Simulation summary

At the GFN1-xTB (tight binding) level, hexagonal C1 Si1 (space group P-6m2) shows an electronic DOS in a window of about ±0.2 eV centered on the Fermi energy of 0.404 states/eV per atom, an average electron speed at the Fermi level of 5.699 10⁵ m/s and an E − E(R3m) of 1361 meV atom⁻¹.